Simulation summary

According to B3LYP-D4/C-PCM with no outer waters, the hydrated C3H8NO2S⁺ ion in solution (singlet, protonated at amine N, carboxyl O and thiol S; ligand, in any protonation state: L-cysteinate) has a distance from the most positive H to its bonded O atom of 0.978 Å and a vibrational ZPE of 319.2 kJ/mol.

At the B3LYP-D4/C-PCM with no outer waters level, aqueous [Zn(C2H3N3)2(H2O)4]²⁺ (octahedral, singlet, ligand bound by 2 ring N, protonated at ring N ×2; ligand, in any protonation state: 1,2,4-triazole) shows a distance from the most positive H to its bonded O atom of 0.971 Å, a vibrational ZPE of 581.9 kJ/mol and a CN_Zn of 6.

At the B3LYP-D4/C-PCM with no outer waters level, aqueous [Bi(C2H3N3)(OH)(H2O)4]²⁺ (pentagonal pyramidal, singlet, ligand bound by 1 ring N, protonated at ring N; ligand, in any protonation state: 1,2,4-triazole) shows a distance from the most positive H to its bonded O atom of 0.972 Å, a vibrational ZPE of 451.7 kJ/mol and a CN_Bi of 6.

According to B3LYP-D4/C-PCM with no outer waters, aqueous-phase [Cu(C2H4NO2)2(H2O)] (square pyramidal, doublet, ligand bound by 2 amine N and 2 carboxyl O; ligand, in any protonation state: glycinate) has a distance from the most positive H to its bonded O atom of 0.970 Å, a vibrational ZPE of 431.0 kJ/mol and a CN_Cu of 5.